DFT results

Within r²SCAN, the (11-1) surface of Hg4SiS6 (Cc) is found to have a surface energy γ of 0.3 J/m2.